DFT results

migration of the complex of substitutional Ta and a vacancy on Ni sites along the Σ3 (112) symmetric tilt grain boundary about [1-10] in CsCl-structured NiAl by RPBE (remark: not checked against measurements) → segregation energy of the defect from the NiAl lattice interior (negative = trapped at the boundary) -0.84 eV